| formula | symmetry | method | bulk elastic modulus [GPa] | lab value |
|---|---|---|---|---|
| BaNiSi | Pnma | r2SCAN | 48 | - |
| Sc₂(SeO₃)₂(SeO₄) | P2₁/c | r2SCAN | 52 | - |
| kyanite (Al2SiO5) | P-1 | r2SCAN | 192 | bulk modulus 193 GPa (kyanite, isothermal, K' fixed at 4) |
| In2Te | Cmcm | r2SCAN+rVV10 | 35 | - |
| CaHfNi₄Si₄ | P4/mmm | r2SCAN | 144 | - |
| Y₄AgGa₁₂ | Im-3m | r2SCAN | 80 | - |
| Y₃Fe | Cmcm | r2SCAN | 46 | - |
| Sc3PbC | Pm-3m | r2SCAN | 104 | - |